First-principles data

With r²SCAN, we obtain for Ba24RuMo7O48 (space group P-1) a formation energy of -2.75 eV/atom. With r²SCAN, we obtain for MgZnSn2O6 (space group R3) a shear modulus of 90 GPa and a Young's modulus of 233 GPa. With DD-r²SCANH, we obtain for brookite titanium dioxide (space group Pbca) an excess of the least direct gap over the band gap by DD-r2SCANH of 0.00 eV. Calculations on sulvanite-type copper vanadium telluride with r²SCAN yield an electronic permittivity of 10.67. With r²SCAN+U, we obtain for CrIrO4 (space group Cmmm) a volume of 10.2 Å³/atom. Calculations on BaAu2As4 (space group Fddd) with HSE06 yield a theoretical least direct gap of 0.90 eV and a theoretical band gap with spin-orbit coupling of 0.62 eV. With r²SCAN, we obtain for RbFe2As2 (space group I4/mmm) a formation energy of -0.40 eV/atom. Calculations on NaV2O4 (space group C2/c) with r²SCAN yield a theoretical least direct gap of 0.24 eV.